Simulation summary

1. hexagonal BiZr2As [P63/mmc]: r2SCAN formation energy -0.97 eV atom⁻¹
2. orthorhombic Co5Fe2Si [Pbam]: r2SCAN formation energy -0.17 eV atom⁻¹
3. Fe2Ni2Ir [C2/m]: r2SCAN formation energy -0.08 eV atom⁻¹
4. La2Co3IrSi4 [P-4m2]: r2SCAN formation energy -0.77 eV atom⁻¹
5. orthorhombic Bi4RbS6 [Cmcm]: r2SCAN+rVV10 formation energy -0.57 eV atom⁻¹
6. tetragonal Ga7MgCa2 [P-4m2]: r2SCAN formation energy -0.43 eV atom⁻¹
7. monoclinic Pd8Se2S [C2/m]: r2SCAN formation energy -0.14 eV atom⁻¹
8. monoclinic AuPtBaSb2 [P21/m]: r2SCAN+rVV10 formation energy -0.83 eV atom⁻¹
9. monoclinic GaSrTeO5 [C2/c]: r2SCAN formation energy -1.93 eV atom⁻¹
10. monoclinic TiCuKSeS2 [P21/m]: r2SCAN formation energy -1.26 eV atom⁻¹
11. C10H7ClN4 [P-1]: r2SCAN+rVV10 formation energy 0.07 eV atom⁻¹
12. orthorhombic InLiCs2P2 [Ibam]: r2SCAN+rVV10 formation energy -0.66 eV atom⁻¹
13. tetragonal Ir2MnTa [I4/mmm]: r2SCAN formation energy -0.64 eV atom⁻¹
14. triclinic CuBiRbBr6 [P1]: r2SCAN+rVV10 formation energy -0.92 eV atom⁻¹
15. monoclinic UK2I2Br4 [C2/m]: r2SCAN+U formation energy -1.68 eV atom⁻¹
16. orthorhombic manganese(III) oxide [Pbca]: r2SCAN+U formation energy -2.02 eV atom⁻¹; vs measured: formation enthalpy -958 kJ/mol (orthorhombic)